1. reaction Ru(acac)2(CO)2* → Ru(CH3C(O)CHC(CH2)O)(acac)(CO)2* + H* on Ru(0001) precovered with 7.5 H per nm², 1.59 nm² cell, acac: acetylacetonate: harmonic transition-state theory on r2SCAN+rVV10//rev-vdW-DF2 (remark: the same calculation in rev-vdW-DF2 missed its lab check on clean surfaces' barriers; may be too fast, as any rise to the separated fragments isn't counted) lg(k_fwd/s⁻¹) at 200 °C 13.0, lg(k_fwd/s⁻¹) at 300 °C 13.1, lg(k_fwd/s⁻¹) at 400 °C 13.1